Computed values

FeRu₃Al₁₂ (Amm2, no. 38) by B1WC -> median energy of the optical transitions 3.749 eV
CdO (Pm-3n), neutral O vacancy, 24-atom cell by TASK -> median energy of the optical transitions 4.834 eV
K₄LiAg₃Ti₂S₈ (P1, no. 1) by hybrid DFT (HSE06) -> median energy of the optical transitions 5.929 eV
ZnCdSe2 (Pmn21) by revTPSS -> median energy of the optical transitions 4.977 eV
CsRb2Au3Sb2 (C2/m) by DFT-PBEsol -> median energy of the optical transitions 2.756 eV
AlGeS₃ (P-31m, no. 162) by HSE06+D3 -> median energy of the optical transitions 7.148 eV
KIn₂ClBr₂ (I4/mmm, no. 139) by DFT-PBEsol -> median energy of the optical transitions 4.281 eV
La₆AgAuO₁₂ (C2/m, no. 12) by DFT-PBEsol -> median energy of the optical transitions 6.708 eV, energy of mixing from La3AgO6 and La3AuO6 in the P2/m structure -0.088 meV/atom